Simulation summary

[r2SCAN+rVV10, for its lowest face] cubic Ba2Au (space group #225): surface energy γ = 0.38 J/m^2, work function = 2.32 eV